Ag2ZnSnS2Te2 (Ama2) / BEEF-vdW (remark: doubtful: it includes the strain energy of another functional's geometry) / ΔE relative to the Fmm2 configuration 50.06 meV per atom
Li2CdSiS2Se2 (Pm) / hybrid DFT (HSE06) (remark: doubtful: it includes the strain energy of another functional's geometry) / ΔE relative to the Fmm2 configuration 1.295 meV per atom
orthorhombic Zr₄N₄AtI₃ (Pmm2, No. 25) / SOGGA (remark: doubtful: it includes the strain energy of another functional's geometry) / ΔE relative to the Fmm2 configuration 0.105 meV per atom
monoclinic ordered In₀.₅Ga₀.₅Te₀.₇₅S₀.₂₅ (Cm, No. 8) / DFT-PBEsol (remark: doubtful: the cells may differ in a second way, such as a distortion that only some of them made, so their differences needn't come from the stated change) / ΔE relative to the Fmm2 configuration 0.517 meV per atom